DFT results

Sn at the Sc position (Sn_Sc) in S2ScTl [P63/mmc] (25% Sn-doped) was studied in GGA-PBEsol, where its calculated gap between filled and empty levels equals 0.000 eV.
Within PBEsol+D3(BJ), In4AsSb2P [Pm] is found to have a calculated gap between filled and empty levels of 0.000 eV.
Au at the Cd position (Au_Cd) (site 7 of 8) in Cd8SSe4Te3 [P3m1] (12.5% Au-doped) was studied in PBE+D3(BJ), where its calculated gap between filled and empty levels equals 0.000 eV.
Within TASK, In substituting for Si (site 4 of 10) in GeSi5 [P3m1] (10% In) is found to have a calculated gap between filled and empty levels of 0.000 eV.
MgPb7S8 [P2/m] was studied in LDA, where its calculated gap between filled and empty levels equals 0.128 eV.
As substituting for Te (site 4 of 4) in BiSbSeTe2 [Pm] (25% As) was studied in PBEsol+D3, where its calculated gap between filled and empty levels equals 0.000 eV.
Within optB86b-vdW, S at the N position (S_N) (site 2 of 4) in AlN8Sc7 [C2/m] (1/16 substitution) is found to have a calculated gap between filled and empty levels of 0.000 eV.
Neutral antisite P on the Ga sublattice (P_Ga) (site 2 of 5) in As5Ga5InP [Cm] (cell size N_atoms = 36) was studied in HSE (remark: doubtful: the step to a band edge, which was taken from another method's bands, may not hold here), where its calculated gap between filled and empty levels equals 0.186 eV.
Sn at the Sb position (Sn_Sb) (next to 3 Al and 1 In) in AlInSb2 [R3m] (1/14 substitution) was studied in LDA, where its calculated gap between filled and empty levels equals 0.000 eV.
Within B3LYP, a neutral O vacancy (next to 2 Zr) in Pb2ZrTiO6 [Pm] (30-atom cell) is found to have a calculated gap between filled and empty levels of 1.859 eV.
Within GGA-PBEsol, GeSi8Sn [R3m] is found to have a calculated gap between filled and empty levels of 0.000 eV.
Pb at the Al position (Pb_Al) in AlSb [P3m1] (1/18 substitution) was studied in GGA-PBEsol, where its calculated gap between filled and empty levels equals 0.000 eV.